| Crystal | Symmetry | System | Method | Remark | Result |
|---|---|---|---|---|---|
| Ag5Sn | - | (010)-oriented film, about 9 Å thick ({110} on the underlying cubic axes), with In for the outermost Ag | HISS | - | calculated band gap 0.00 eV |
| S2SeTeZn4 | I-4 | neutral Li_i defect, 32-atom cell, from the pure elements | DFT (PBEsol) | - | defect formation energy 0.67 eV |
| Hf3NZn3 | Fd-3m | Nb_Hf defect, 1 in 12 | DFT (r2SCAN) | - | density of states within about 0.4 eV of the Fermi level 0.534 states/eV per atom |
| (110) PtTe4Y5 surface | I4/mmm | 6.0 Å film | vdW-DF-cx | - | density of states within about 0.2 eV of the Fermi level 0.830 states/eV per atom |
| Al2O9Sr3Ta | P-3m1 | Si_Al defect, 1 in 6 | DFT (r2SCAN) | - | density of states within about 0.4 eV of the Fermi level 0.304 states/eV per atom |
| Ba3Mn2O9W | P-3m1 | Pt_Mn defect, 1 in 4 | DFT (LDA) | doubtful: it includes the strain energy of another functional's geometry | substitution energy 3.77 eV |
| S6TaW2 | Cm | - | r²SCAN+D3(BJ) | - | density of states within about 0.4 eV of the Fermi level 0.265 states/eV per atom |
| AuNb6Ni | Pm-3 | neutral V_Au defect, 32-atom cell, from the pure elements | GAM | doubtful: it includes the strain energy of another functional's geometry | defect formation energy 4.14 eV |